Calculated properties

Compound & Case & Functional & Remark & Result \\
\hline
α-cristobalite SiO$_{2}$(101) with 4.9 ≡Si-OH per nm² (one OH per surface Si bearing it) & etch step (*O)3Si(OH) + HF(g) + HF(g) → (*O)2SiF(OH) + *OH + HF(g) (HF breaking the Si-O back bond, with a second HF as the proton's relay), simulation cell with a 1.63 nm² cross-section parallel to the surface & HSE06-D3(BJ)//r2SCAN+rVV10 & not checked against measurements & combined adsorption energy of the two reactant molecules before reaction (negative = exothermic) -1.28 eV; ΔE$_{rxn}$ (separated reactants → separated products) 0.07 eV; ΔE$_{rxn}$ (separated reactants → separated products, most favourable site found) -0.34 eV; E(adsorbed products) − E(separated reactants) -0.49 eV \\
Si(100)-(2×1):H with one H per dimer atom & etch step (*Si)2(*SiH)SiF + HF(g) + H2O(g) → (*Si)2SiF2 + *SiH2 + H2O(g) (HF breaking the Si-Si dimer bond, with H2O as the proton's relay; biaxially strained by +2%), computational cell spanning 1.23 nm² in the surface plane & RPBE//r2SCAN+rVV10 & not checked against measurements & combined adsorption energy E$_{ads}$ of both molecules in the pre-reaction complex (negative if favourable) -0.30 eV; ΔE (separated reactants → separated products) -1.07 eV; final-state energy relative to the separated reactants (products still adsorbed) -1.00 eV; energy required to desorb the volatile reaction product -0.07 eV \\
amorphous Si$_{3}$N$_{4}$ with NH$_{2}$ and NH surface densities of 4.3 and 4.3 nm⁻² & etch step (*N)3SiF + HF(g) + NH3(g) → (*N)2SiF2 + *NH + NH3(g) (HF breaking the Si-N back bond, with NH3 as the proton's relay), at the Si atom initially bonded to one F (1.61 Å) and three N (1.74, 1.74, 1.75 Å), 1.74 Å bond cleaved, 1.16 nm² surface cell & r2SCAN+rVV10 & not checked against measurements; one patch of a glass that a learned potential made; one site of one small amorphous model; the surface is metastable, as it has a lower form & combined adsorption energy E$_{ads}$ of both molecules in the pre-reaction complex (negative if favourable) -1.49 eV \\